Computed values

CCSD(T)//ωB97X-D3(BJ) predicts that the gas-phase ion-pair formation e⁻ + SiH3(CH2Ph) → SiH3⁻ + CH2Ph⁺ + e⁻ (remark: not checked against measurements) has a 0 K thermochemical limit for the reaction of 9.05 eV.